Calculated properties

compound & space group & case & functional & remark & result & measured \\
\hline
MgZn$_{2}$F$_{6}$ & P-31m & - & PBEsol+D3(BJ) & - & lowest q = 0 optical phonon frequency ν$_{opt}$ (minus sign if imaginary) 76.94 cm^-1 & - \\
Si$_{3}$CO$_{8}$ & P1 & - & N12 & - & effective mass of electrons 0.65 m0 & - \\
LiCuAl2S4 & I-4 & on the lattice of LiCuAl2Se4 & evGW@r²SCAN & - & calculated direct band gap 3.498 eV & - \\
Ti$_{3}$N & P6$_{3}$22 & - & WC & doubtful: the average over energy may be far from the value at the Fermi level itself, and can even change the other way & density of states within about 0.2 eV of the Fermi energy 0.587 states/eV per atom & - \\
SnGe3Si6 & I-4m2 & - & PET-MAD-S 1.6 (machine-learned potential) & - & lowest q = 0 optical phonon frequency ν$_{opt}$ (minus sign if imaginary) 67.53 cm^-1 & - \\
Cs$_{2}$Rb$_{2}$AuIBr$_{2}$ & Cmmm & - & r2SCAN meta-GGA & doubtful & effective mass of electrons 1.09 m0 & - \\
Cu$_{2}$CdSiSe$_{2}$Te$_{2}$ & C2 & - & PET-MAD-S 1.6 (machine-learned potential) & - & V/N 25.1 Å³ per atom & - \\
InTaO$_{4}$ & Cmmm & +4.5% [010]/[100] shear strain & GGA-PBEsol & - & lowest q = 0 optical phonon frequency ν$_{opt}$ (minus sign if imaginary) 39.33 cm^-1; one-third of the trace of the high-frequency dielectric tensor 5.067; isotropically averaged refractive index n(λ → ∞) 2.251 & - \\
BaSi$_{2}$ & P4$_{3}$32 & +2% equibiaxial strain in (111) & HSE06 hybrid DFT & - & calculated E$_{gap}$ 0.38 eV & unstrained BaSi2 (orthorhombic BaSi2 type, Pnma): band gap 1.3 eV (300 K, indirect) \\
Sr2Zn2Sb2O & P63/mmc & - & PET-OMAD-S (machine-learned potential) & - & C44 35.03 GPa; VRH Poisson's ratio 0.262; polycrystalline P-wave velocity 4.055 km s⁻¹; v$_{t}$ (polycrystal) 2.304 km s⁻¹; Debye temperature Θ$_{D}$ from the average sound velocity 266.1 K & - \\
TaNbCrRu & P4mm & - & r²SCAN+rVV10 & - & density of states within about 0.2 eV of the Fermi energy 0.338 states/eV per atom; mean carrier speed at the Fermi energy 4.215 10⁵ m/s & - \\
MgZn2SbAs & C2/m & - & HSE06 hybrid DFT & - & density of states within about 0.4 eV of the Fermi energy 0.054 states/eV per atom & - \\
TaV$_{5}$Rh$_{2}$ & P-4m2 & - & GGA-PBEsol & - & C33 430.8 GPa; C44 88.12 GPa; VRH Poisson's ratio 0.296; polycrystalline P-wave velocity 6.294 km s⁻¹; v$_{t}$ (polycrystal) 3.388 km s⁻¹; Debye temperature Θ$_{D}$ from the average sound velocity 469.8 K & - \\
TaNb$_{5}$ & C2/m & - & GGA-PBEsol & - & lowest q = 0 optical phonon frequency ν$_{opt}$ (minus sign if imaginary) 103.4 cm^-1 & - \\
Mg2InHf3Ir6 & Immm & - & r2SCAN meta-GGA & - & formation enthalpy -0.84 eV per atom & - \\
chalcopyrite AgInS2 & I-42d & +3% shear strain between [100] and [001] & HSE06 hybrid DFT & - & calculated direct band gap 1.513 eV; E$_{strained}$ − E$_{unstrained}$ 1.707 meV atom⁻¹; shear component of the stress tensor 0.732 GPa & unstrained AgInS2 (chalcopyrite, I-42d): band gap 1.9 eV \\